First-principles data

With r²SCAN, with independent particles, we obtain for ZnNb3Se6 (P6322) a film's extinction coefficient k at 365 nm of 1.26 and a film's refractive index n at 365 nm of 2.93.

With r²SCAN+U with the gap of HSE06, with independent particles, we obtain for Cs₄BaV₆O₁₈ (R3c) a film's extinction coefficient k at 365 nm of 0.00 and a film's refractive index n at 365 nm of 1.99.

With r²SCAN with the gap of HSE06, with independent particles, we obtain for Pd₂Se₃ (Pmmn) a film's extinction coefficient k at 365 nm of 2.18 and a film's refractive index n at 365 nm of 2.87.

Calculations on Zn₂VO₄ (Imma) with r²SCAN with the gap of HSE06, with independent particles yield a film's extinction coefficient k at 365 nm of 0.11 and a film's refractive index n at 365 nm of 2.33.

With r²SCAN, with independent particles, we obtain for Fe₅Co₃ (Im3̄m) a film's extinction coefficient k at 365 nm of 3.28 and a film's refractive index n at 365 nm of 2.83.

Calculations on Pt2Si (P-62m) with r²SCAN, with independent particles yield a film's extinction coefficient k at 365 nm of 2.29 and a film's refractive index n at 365 nm of 2.40.

Calculations on spinel ZnSc₂O₄ with r²SCAN with the gap of HSE06, with independent particles yield a film's extinction coefficient k at 365 nm of 0.00 and a film's refractive index n at 365 nm of 2.06.

With r²SCAN+rVV10 with the gap of HSE06, with independent particles, we obtain for V₅S₈ (C2/m) a film's extinction coefficient k at 365 nm of 1.41 and a film's refractive index n at 365 nm of 3.15.

With r²SCAN, with independent particles, we obtain for ordered Hf₀.₇₅Zr₀.₂₅C (Pm3̄m) a film's extinction coefficient k at 365 nm of 1.76 and a film's refractive index n at 365 nm of 2.60.

With r²SCAN, with independent particles, we obtain for Tm5Hg2Te2 (Cmce) a film's extinction coefficient k at 365 nm of 1.43 and a film's refractive index n at 365 nm of 2.40.

Calculations on full-Heusler Co₂MnGe with r²SCAN, with independent particles yield a film's extinction coefficient k at 365 nm of 3.72 and a film's refractive index n at 365 nm of 2.87.

Calculations on K3V3O8 (P-3m1) with r²SCAN+U with the gap of HSE06, with independent particles yield a film's extinction coefficient k at 365 nm of 0.02 and a film's refractive index n at 365 nm of 2.31.

Calculations on Nd₄CS₂ (Cmmm) with r²SCAN, with independent particles yield a film's extinction coefficient k at 365 nm of 1.42 and a film's refractive index n at 365 nm of 2.10.

With r²SCAN+U with the gap of HSE06, with independent particles, we obtain for BaV₄O₉ (P2/c) a film's extinction coefficient k at 365 nm of 0.27 and a film's refractive index n at 365 nm of 2.20.

Calculations on SrZn₂Sn₂ (P2₁/m) with r²SCAN, with independent particles yield a film's extinction coefficient k at 365 nm of 3.67 and a film's refractive index n at 365 nm of 2.23.

With r²SCAN, with independent particles, we obtain for Y2Zn17 (R-3m) a film's extinction coefficient k at 365 nm of 3.96 and a film's refractive index n at 365 nm of 1.95.

Calculations on Y₃GaO₆ (Cmc2₁) with r²SCAN with the gap of HSE06, with independent particles yield a film's extinction coefficient k at 365 nm of 0.00 and a film's refractive index n at 365 nm of 1.99.

Calculations on HfTaFe₄ (P3̄m1) with r²SCAN+rVV10, with independent particles yield a film's extinction coefficient k at 365 nm of 2.90 and a film's refractive index n at 365 nm of 2.52.

Calculations on Ag₃Bi₄O₁₂ (Im3̄) with r²SCAN+rVV10, with independent particles yield a film's extinction coefficient k at 365 nm of 0.92 and a film's refractive index n at 365 nm of 1.73.

Calculations on AgPS (Pnma) with r²SCAN+U with the gap of HSE06, with independent particles yield a film's extinction coefficient k at 365 nm of 0.94 and a film's refractive index n at 365 nm of 3.32.

With r²SCAN+rVV10, with independent particles, we obtain for La₄Pt₃Te (Cmcm) a film's extinction coefficient k at 365 nm of 2.16 and a film's refractive index n at 365 nm of 2.74.

Calculations on Ga₂GeTe (I4̄2d) with r²SCAN with the gap of HSE06, with independent particles yield a film's extinction coefficient k at 365 nm of 1.81 and a film's refractive index n at 365 nm of 3.68.

Calculations on Zr₆ON (R32) with r²SCAN, with independent particles yield a film's extinction coefficient k at 365 nm of 2.47 and a film's refractive index n at 365 nm of 2.16.

Calculations on Ta₂NiSe₇ (C2/m) with r²SCAN+rVV10, with independent particles yield a film's extinction coefficient k at 365 nm of 1.59 and a film's refractive index n at 365 nm of 2.64.